Calculated properties

r2SCAN+rVV10 run on slab of hexagonal wurtzite AlN(0001) in contact on both sides with the (0001) surface of short-circuited ruthenium electrodes, 8 cation planes thick, hcp Ru strained to fit the film, abrupt single-domain model, with 1 N added for each outermost cation at its top interface, polarized away from the top interface, planes counted from the interface that the polarization points away from (remark: not checked against measurements) finished: average cation charge from Bader analysis in cation layer 1 = 2.40 e, average cation charge from Bader analysis in cation layer 2 = 2.40 e, average cation charge from Bader analysis in cation layer 3 = 2.40 e, average cation charge from Bader analysis in cation layer 4 = 2.40 e, average cation charge from Bader analysis in cation layer 5 = 2.40 e, average cation charge from Bader analysis in cation layer 6 = 2.40 e